DFT results

| crystal | case | method | remark | E_a from the adsorbed state [eV] | E_TS relative to separated reactants [eV] | E_a,rev [eV] | energetic span of the reaction path (largest rise from any state to a later one) [eV] |
|---|---|---|---|---|---|---|---|
| otherwise H-covered Si(001)-2×1 | reaction SiH2Cl2(g) → SiH2Cl* + Cl* (dissociative adsorption; SiH2Cl goes to the C atom and Cl to the Si atom) at the two atoms of one dimer (bare Si and bare C), 2.36 nm² cell | r2SCAN+rVV10 | this method missed its lab check on barriers | 0.08 | -0.32 | 1.97 | 0.08 |